{"compound": "hexagonal La-Sc compound LaSc7", "space_group": "No. 187", "method": "vdW-DF-C09", "remark": "doubtful: it includes the strain energy of another functional's geometry", "mixing energy relative to Sc and La in the P63/mmc structure [meV atom⁻¹]": 33.69}
{"compound": "LaSc", "space_group": "Pmma", "method": "r2SCAN meta-GGA", "remark": "doubtful: the cell and its end members may not have kept one structure", "mixing energy relative to Sc and La in the P63/mmc structure [meV atom⁻¹]": 34.77}